According to DFT (r2SCAN), the Sc3MgIn4 (101) surface (I4/mmm) (top layer Mg, then In) has a vacuum work function of 3.60 eV.
At the DFT (r2SCAN) level, the MgGaN (001) surface (P4/nmm) (top layer Mg, then N) shows a vacuum work function of 2.64 eV.
At the DFT (r2SCAN) level, the TiCoP (001) surface (Pnma) (top layer Ti, then P) shows a vacuum work function of 3.72 eV.
According to DFT (r2SCAN), the α-iron tetraphosphide (001) surface (top layer P, then 2 P and P) has a vacuum work function of 5.03 eV.
According to DFT (r2SCAN), the YZrAs (101) surface (I4/mmm) (top layer As, then Zr) has a vacuum work function of 3.85 eV.
According to DFT (r2SCAN), the Sc2AsSe (10-11) surface (R-3m) (top layer half a layer of Se, then Sc) has a vacuum work function of 3.75 eV.
At the DFT (r2SCAN) level, the EuCuIn4 (010) surface (Cmcm) (top layer half a layer of In, then In) shows a vacuum work function of 4.12 eV.
According to DFT (r2SCAN), the (0001) face of Sc2C (discandium carbide) (P-3m1) (top layer Sc, then C) has a vacuum work function of 4.07 eV.
According to DFT (r2SCAN), the HfNbCoSi2 (100) surface (C2/m) (top layer Hf, then Si) has a vacuum work function of 3.81 eV.
At the DFT (r2SCAN) level, the Sc6InS3 (001) surface (P21/m) (top layer half a layer of Sc, then half a layer of S, half a layer of Sc, half a layer of Sc, half a layer of S, half a layer of Sc and In) shows a vacuum work function of 3.33 eV.
At the DFT (r2SCAN) level, the Ti3CN2 (011) surface (Immm) (top layer half a layer of Ti, then N, Ti and C) shows a vacuum work function of 2.26 eV.
At the DFT (r2SCAN) level, the VMoAs2 (010) surface (Pmc21) (top layer As, then V) shows a vacuum work function of 4.86 eV.
At the DFT (r2SCAN) level, the (100) surface of Fe3Co4Ge (P4/mmm) (ending in FeCo2Ge over Fe2Co2) shows a vacuum work function of 4.68 eV.
According to r2SCAN+rVV10, the Zr5Te8 (11-1) surface (C2/m) (top layer 2 Te, then Zr2Te2) has a vacuum work function of 4.36 eV.
According to DFT (r2SCAN), the PrRh3C (111) surface (Pm-3m) (top layer half a layer of C, then PrRh3) has a vacuum work function of 4.12 eV.
According to DFT (r2SCAN), the (021) surface of Ir2Zn2B (Cmcm) (ending in Zn over Zn and IrZn) has a vacuum work function of 4.63 eV.
According to DFT (r2SCAN), the Zr7S12 (011) surface (P-1) (top layer 2 S, then 2 S, 2 Zr, 2 S and 2 Zr) has a vacuum work function of 4.89 eV.
According to DFT (r2SCAN), the LaMg4Rh (001) surface (Pmma) (top layer La, then 2 Mg) has a vacuum work function of 2.74 eV.
At the DFT (r2SCAN) level, the CaAu2Si2 (101) surface (I4/mmm) (top layer half a layer of Ca, then Au) shows a vacuum work function of 3.32 eV.
At the DFT (r2SCAN) level, the (100) surface of Ca8Ga2Al (C2/m) (ending in Ca over Ca and Ga) shows a vacuum work function of 2.54 eV.
At the DFT (r2SCAN) level, the (101) face of Mn2As (dimanganese arsenide) (P4/nmm) (top layer Mn, then Mn and As) shows a vacuum work function of 3.16 eV.
At the DFT (r2SCAN) level, the ZrNi2P2 (103) surface (I4/mmm) (top layer Ni, then P) shows a vacuum work function of 4.39 eV.
At the DFT (r2SCAN) level, the Mg3Cr2Al18 (100) surface (Fd-3m) (top layer 4 Al, then Al) shows a vacuum work function of 4.27 eV.
According to DFT (r2SCAN), the (01-12) surface of ZrNb3C4 (R-3m) (ending in half a plane of C over half a plane of Nb, half a plane of C and ZrNb) has a vacuum work function of 4.53 eV.
At the DFT (r2SCAN) level, the SrPdAu4 (10-10) surface (P-6m2) (top layer half a layer of Au, then 2 Au) shows a vacuum work function of 5.01 eV.
At the DFT (r2SCAN) level, the B1 neodymium phosphide (110) surface (top layer half a layer of NdP, then NdP) shows a vacuum work function of 3.85 eV.
According to DFT (r2SCAN), the ScNiAl2 (010) surface (Cmcm) (top layer Sc, then 2 Al) has a vacuum work function of 3.20 eV.
According to DFT (r2SCAN), the D023-ZrGa3 (114) surface (top layer ZrGa3, then ZrGa3) has a vacuum work function of 4.17 eV.
According to DFT (r2SCAN), the ErRh2Si2 (001) surface (I4/mmm) (top layer Er, then Si) has a vacuum work function of 2.84 eV.
At the DFT (r2SCAN) level, the RuSbTe (001) surface (P21) (top layer Sb, then Te) shows a vacuum work function of 4.82 eV.
At the DFT (r2SCAN) level, the MgPt7Ge2 (101) surface (I4/mmm) (top layer half a layer of Pt, then Mg) shows a vacuum work function of 4.56 eV.
According to DFT (r2SCAN), the BaTl2 (0001) surface (P63/mmc) (top layer half a layer of Ba, then Tl) has a vacuum work function of 2.05 eV.